Calculated properties

## YNbO4 in P2/c, started as Pc
PBE results
shortest distance from Nb to another atom: 1.866 Å